GGA-PBEsol gives Ni5Ge3 in C2/c (at 20 GPa) a density of electronic states g(E) within roughly 0.4 eV on either side of the Fermi level of 0.485 states/eV per atom.
r²SCAN predicts that TiCrC2 in Fd-3m has a density of electronic states g(E) within roughly 0.4 eV on either side of the Fermi level of 0.414 states/eV per atom, a spin polarization near E_F of 58.43 % and a largest single-site spin moment (m_max) of 1.823 μ_B.
GGA-PBEsol gives NbTi3Si8 in Pmm2 (-2% uniaxial strain along [100]) (remark: doubtful: the average over energy may be far from the value at the Fermi level itself, and can even change the other way) a density of electronic states g(E) within roughly 0.4 eV on either side of the Fermi level of 0.323 states/eV per atom.
GGA-PBEsol gives Hf6O in P-31c (-1% biaxial strain in the (0001) plane) a density of electronic states g(E) within roughly 0.4 eV on either side of the Fermi level of 0.596 states/eV per atom, a strain energy of 3.252 meV per atom and a mean in-plane stress σ_∥ (positive = tensile) of -2.810 GPa.